DFT-r2SCAN run on Ga2Rh3Y (P6/mmm) finished: enthalpy of formation = -0.8 eV per atom
DFT-PBE run on Tl3Eu (Pm-3m) finished: magnetic moment per atom = 0.0 Bohr magnetons per atom
r2SCAN+rVV10 run on SrBaI3 (Cmc21) finished: D_calc = 4.74 g/cm^3, energy relative to the most stable decomposition products = 33 meV per atom, energy of cohesion = 3.51 eV per atom
a fit to the RPA's screening (on r2SCAN's bands) run on wurtzite zinc sulfide finished: screening wavenumber = 1.29 Å⁻¹